{"compound": "amorphous In-Ga-Zn oxide (In:Ga:Zn = 1:4:1)", "system": "Ga atom (bonded to 4 O at 1.80 to 1.94 Å), defect-free, quenched sample 1", "method": "LAK on r2SCAN geometries", "remark": "such values missed their lab check; a learned potential made the glass", "⁷¹Ga quadrupole coupling C_Q (eQV_zz/h) [MHz]": 18.0}
{"compound": "low-density non-crystalline InGaZnO4 (mass density 5.53 g/cm³)", "system": "Ga atom (bonded to 4 O at 1.83 to 1.88 Å), quenched, defect-free, sample ID 3", "method": "r2SCAN with semicore states", "remark": "such values missed their lab check; a learned potential made the glass; the sign means little, as η is near 1", "⁷¹Ga quadrupole coupling C_Q (eQV_zz/h) [MHz]": -13.4}
{"compound": "non-crystalline Ga2O3", "system": "Ga atom (bonded to 5 O; 3.88 Å from the defect) at an O vacancy (charge +2; the missing O was bonded to 3 Ga; nearest metals Ga at 2.2 Å, Ga at 2.3 Å, Ga at 2.7 Å, Ga at 3.3 Å and Ga at 3.8 Å)", "method": "r²SCAN", "remark": "such values missed their lab check; a learned potential made the glass", "⁷¹Ga quadrupole coupling C_Q (eQV_zz/h) [MHz]": 18.4, "EFG asymmetry parameter η": 0.37}
{"compound": "amorphous In-Ga-Zn oxide (In:Ga:Zn = 1:2:1)", "system": "Ga atom (bonded to 5 O; to 4 O without the defect; 3.28 Å from the defect) at an O vacancy holding one H (charge +1; as H on metal; the missing O was bonded to 3 Ga; nearest metals Ga at 1.7 Å, Ga at 2.7 Å, Zn at 3.2 Å, Ga at 3.3 Å and Zn at 3.5 Å)", "method": "LAK on r2SCAN geometries", "remark": "such values missed their lab check; a learned potential made the glass", "⁷¹Ga quadrupole coupling C_Q (eQV_zz/h) [MHz]": 22.2}
{"compound": "amorphous oxide with a metal composition of In:Ga:Zn = 3:2:1", "system": "Ga atom (bonded to 4 O; 3.15 Å from the defect) at interstitial H (charge +1; as a hydroxyl; nearest metals Ga at 2.4 Å, Ga at 2.7 Å, In at 2.8 Å, Ga at 3.1 Å and Ga at 3.4 Å)", "method": "HSE06 on r2SCAN geometries", "remark": "such values missed their lab check; a learned potential made the glass", "⁷¹Ga quadrupole coupling C_Q (eQV_zz/h) [MHz]": 12.8}
{"compound": "amorphous Ga-Zn-O with Ga:Zn = 1:5", "system": "Ga atom (bonded to 4 O; 3.92 Å from the defect) at interstitial H (charge -1; as H on metal; nearest metals Zn at 1.6 Å, Zn at 2.7 Å, Zn at 2.8 Å, Zn at 3.0 Å and Zn at 3.2 Å)", "method": "HSE06 on r2SCAN geometries", "remark": "such values missed their lab check; a learned potential made the glass; usually not the lowest form at this charge; includes a lasting rearrangement of the glass", "⁷¹Ga quadrupole coupling C_Q (eQV_zz/h) [MHz]": 23.8}
{"compound": "amorphous In-Ga-O with In:Ga = 3:1", "system": "Ga atom (bonded to 4 O; 3.24 Å from the defect) at an O vacancy holding one H (charge +1; as H on metal; the missing O was bonded to 1 In and 2 Ga; nearest metals Ga at 1.8 Å, Ga at 2.2 Å, In at 2.3 Å, In at 3.2 Å and Ga at 3.2 Å)", "method": "LAK on r2SCAN geometries", "remark": "such values missed their lab check; a learned potential made the glass", "⁷¹Ga quadrupole coupling C_Q (eQV_zz/h) [MHz]": 20.4}
{"compound": "amorphous Ga-Zn-O with Ga:Zn = 2:1", "system": "Ga atom (bonded to 4 O; 3.82 Å from the defect) at an O vacancy (charge 0; the missing O was bonded to 3 Ga; nearest metals Ga at 1.4 Å, Ga at 1.6 Å, Ga at 2.3 Å, Zn at 3.2 Å and Ga at 3.3 Å)", "method": "LAK on r2SCAN geometries", "remark": "such values missed their lab check; a learned potential made the glass", "⁷¹Ga quadrupole coupling C_Q (eQV_zz/h) [MHz]": 24.0}
{"compound": "amorphous oxide with a metal composition of In:Ga:Zn = 1:3:6", "system": "Ga atom (bonded to 4 O at 1.82 to 1.92 Å), quenched, defect-free, sample ID 1", "method": "r²SCAN", "remark": "such values missed their lab check; a learned potential made the glass", "⁷¹Ga quadrupole coupling C_Q (eQV_zz/h) [MHz]": 26.6, "EFG asymmetry parameter η": 0.62}
{"compound": "amorphous In-Ga-O with In:Ga = 1:2", "system": "Ga atom (bonded to 4 O; 3.39 Å from the defect) at interstitial H (charge -1; as H on metal; nearest metals In at 1.8 Å, Ga at 2.1 Å, Ga at 3.1 Å, Ga at 3.4 Å and Ga at 3.7 Å)", "method": "r²SCAN", "remark": "such values missed their lab check; a learned potential made the glass; usually not the lowest form at this charge", "⁷¹Ga quadrupole coupling C_Q (eQV_zz/h) [MHz]": 6.2, "EFG asymmetry parameter η": 0.17}
{"compound": "amorphous In-Ga oxide (In:Ga = 1:5)", "system": "Ga atom (bonded to 5 O at 1.91 to 2.07 Å), defect-free, quenched sample 1", "method": "r²SCAN", "remark": "such values missed their lab check; a learned potential made the glass", "⁷¹Ga quadrupole coupling C_Q (eQV_zz/h) [MHz]": 15.5, "EFG asymmetry parameter η": 0.25}
{"compound": "amorphous In-Ga-Zn oxide (In:Ga:Zn = 2:2:1)", "system": "Ga atom (bonded to 4 O; 2.59 Å from the defect) at interstitial H (charge -1; as H on metal; nearest metals In at 2.0 Å, Ga at 2.1 Å, In at 2.2 Å, Ga at 2.6 Å and Ga at 3.0 Å)", "method": "LAK on r2SCAN geometries", "remark": "such values missed their lab check; a learned potential made the glass; usually not the lowest form at this charge", "⁷¹Ga quadrupole coupling C_Q (eQV_zz/h) [MHz]": -18.6}
{"compound": "amorphous oxide with a metal composition of In:Ga:Zn = 4:1:1", "system": "Ga atom (bonded to 4 O; 2.88 Å from the defect) at interstitial H (charge -1; as H on metal; nearest metals Zn at 1.8 Å, In at 1.8 Å, In at 2.8 Å, Ga at 2.9 Å and In at 3.0 Å)", "method": "r²SCAN", "remark": "such values missed their lab check; a learned potential made the glass; usually not the lowest form at this charge", "⁷¹Ga quadrupole coupling C_Q (eQV_zz/h) [MHz]": 14.6, "EFG asymmetry parameter η": 0.84}
{"compound": "amorphous In-Ga-Zn oxide (In:Ga:Zn = 1:1:4)", "system": "Ga atom (bonded to 4 O; 3.79 Å from the defect) at interstitial H (charge -1; as H on metal; nearest metals Zn at 1.7 Å, Zn at 1.8 Å, Zn at 2.4 Å, Zn at 2.6 Å and Zn at 2.6 Å)", "method": "HSE06 on r2SCAN geometries", "remark": "such values missed their lab check; a learned potential made the glass; usually not the lowest form at this charge", "⁷¹Ga quadrupole coupling C_Q (eQV_zz/h) [MHz]": 11.9}
{"compound": "amorphous oxide with a metal composition of In:Ga:Zn = 2:1:2", "system": "Ga atom (neighbours O at 1.88, 1.88 and 1.90 Å; H at 1.57 Å; nearest metal In at 2.98 Å; 1.57 Å from the defect) at an O vacancy holding one H (charge +1; as H on metal; the missing O was bonded to 3 In and 1 Ga; nearest metals Ga at 1.8 Å, In at 2.4 Å, In at 2.5 Å, In at 2.5 Å and Ga at 3.6 Å)", "method": "HSE06 on r2SCAN geometries", "remark": "such values missed their lab check; a learned potential made the glass", "⁷¹Ga quadrupole coupling C_Q (eQV_zz/h) [MHz]": -17.5, "EFG asymmetry parameter η": 0.48}
{"compound": "amorphous oxide with a metal composition of In:Ga:Zn = 1:1:2", "system": "Ga atom (bonded to 4 O and 1 H; to 5 O without the defect; 2.02 Å from the defect) at an O vacancy holding one H (charge -1; as H on metal; the missing O was bonded to 1 In, 1 Ga and 2 Zn; nearest metals In at 1.7 Å, In at 2.1 Å, Zn at 2.2 Å, Ga at 2.7 Å and Zn at 3.2 Å)", "method": "LAK on r2SCAN geometries", "remark": "such values missed their lab check; a learned potential made the glass; metals trap two of the electrons, and in HSE06 such forms are almost never as stable as charge +1; includes a lasting rearrangement of the glass", "⁷¹Ga quadrupole coupling C_Q (eQV_zz/h) [MHz]": -28.9}
{"compound": "amorphous Ga-Zn oxide (Ga:Zn = 5:1)", "system": "Ga atom (bonded to 4 O; to 5 O without the defect; 2.20 Å from the defect) at an O vacancy (charge +2; the missing O was bonded to 4 Ga; nearest metals Ga at 1.9 Å, Ga at 2.1 Å, Ga at 2.2 Å, Ga at 2.4 Å and Ga at 3.6 Å)", "method": "r²SCAN", "remark": "such values missed their lab check; a learned potential made the glass", "⁷¹Ga quadrupole coupling C_Q (eQV_zz/h) [MHz]": 23.3, "EFG asymmetry parameter η": 0.53}
{"compound": "amorphous In-Ga-Zn oxide (In:Ga:Zn = 2:1:1)", "system": "Ga atom (bonded to 4 O at 1.82 to 1.88 Å), defect-free, quenched sample 4", "method": "r2SCAN with semicore states", "remark": "such values missed their lab check; a learned potential made the glass", "⁷¹Ga quadrupole coupling C_Q (eQV_zz/h) [MHz]": 6.3}
{"compound": "amorphous Ga-Zn-O with Ga:Zn = 1:1", "system": "Ga atom (bonded to 4 O; 3.78 Å from the defect) at an O vacancy (charge +2; the missing O was bonded to 2 Ga and 1 Zn; nearest metals Zn at 2.7 Å, Ga at 2.7 Å, Ga at 3.1 Å, Zn at 3.7 Å and Ga at 3.8 Å)", "method": "r²SCAN", "remark": "such values missed their lab check; a learned potential made the glass", "⁷¹Ga quadrupole coupling C_Q (eQV_zz/h) [MHz]": -13.4, "EFG asymmetry parameter η": 0.41}
{"compound": "amorphous oxide with a metal composition of In:Ga:Zn = 4:2:3", "system": "Ga atom (bonded to 4 O; to 5 O without the defect; 2.92 Å from the defect) at an O vacancy (charge +2; the missing O was bonded to 3 In and 1 Ga; nearest metals In at 2.0 Å, In at 2.4 Å, In at 2.7 Å, Ga at 2.9 Å and In at 3.2 Å)", "method": "LAK on r2SCAN geometries", "remark": "such values missed their lab check; a learned potential made the glass; the sign means little, as η is near 1", "⁷¹Ga quadrupole coupling C_Q (eQV_zz/h) [MHz]": -14.3}
{"compound": "amorphous In-Ga-O with In:Ga = 2:1", "system": "Ga atom (bonded to 4 O; 2.15 Å from the defect) at an O vacancy holding one H (charge -1; as H on metal; the missing O was bonded to 2 In and 1 Ga; nearest metals In at 1.4 Å, In at 1.9 Å, Ga at 2.2 Å, In at 3.4 Å and In at 3.4 Å)", "method": "r²SCAN", "remark": "such values missed their lab check; a learned potential made the glass; metals trap two of the electrons, and in HSE06 such forms are almost never as stable as charge +1", "⁷¹Ga quadrupole coupling C_Q (eQV_zz/h) [MHz]": -8.0, "EFG asymmetry parameter η": 0.61}
{"compound": "amorphous oxide with a metal composition of In:Ga:Zn = 1:3:2", "system": "Ga atom (bonded to 5 O at 1.84 to 2.11 Å), quenched, defect-free, sample ID 2", "method": "r2SCAN with semicore states", "remark": "such values missed their lab check; a learned potential made the glass; the sign means little, as η is near 1", "⁷¹Ga quadrupole coupling C_Q (eQV_zz/h) [MHz]": -19.0}
{"compound": "amorphous oxide with a metal composition of In:Ga:Zn = 2:1:3", "system": "Ga atom (bonded to 5 O; to 4 O without the defect; 3.45 Å from the defect) at interstitial H (charge -1; as a hydroxyl; nearest metals Zn at 2.5 Å, Zn at 2.6 Å, In at 2.7 Å, In at 2.9 Å and Zn at 2.9 Å)", "method": "r²SCAN", "remark": "such values missed their lab check; a learned potential made the glass; it may ionize in a larger cell; metals trap two of the electrons, and in HSE06 such forms are almost never as stable as charge +1", "⁷¹Ga quadrupole coupling C_Q (eQV_zz/h) [MHz]": -18.7, "EFG asymmetry parameter η": 0.33}